Calculated properties

WSSe, two-dimensional (2D) nanosheet; DFT-LDA (remark: doubtful); electron affinity χ 4.19 eV
Hg2MoO4 (mercurous molybdate), two-dimensional (2D) nanosheet; AM05; electron affinity χ 4.18 eV
WTe2, sheet, +2% biaxial strain in its plane; DFT (PBEsol); electron affinity χ 3.85 eV
AlNbAs2Br2, two-dimensional (2D) nanosheet; DFT (PBEsol) (remark: doubtful); electron affinity χ 4.93 eV